Simulation summary

We ran DFT (PBEsol) on SrPbHfTiO6 (Pmm2) and found that its maximum distance from Sr to its first-shell neighbors is 3.102 Å.